compound	space group	theory	remark	ΔH_f [eV per atom]
Ag1 Au6 Cd1 Mn1	Cm, No. 8	DFT-LDA	doubtful: it includes the strain energy of another functional's geometry	-0.04
Ca1 Co1 Ga4	Cmcm, No. 63	SevenNet-0 (machine-learned potential)	-	-0.40
As2 Ba4 O1	I4mm, No. 107	DFT (PBEsol)	-	-1.57
ordered Mg0.4Zn0.4Cd0.2O	Imm2, No. 44	r²SCAN+D4	doubtful: it includes the strain energy of another functional's geometry	-2.09